ordered Ga0.375Al0.625P [Amm2], neutral v_P (site 6 of 6), supercell of 32 atoms / PBEsol / largest on-site spin moment: 0.068 Bohr magnetons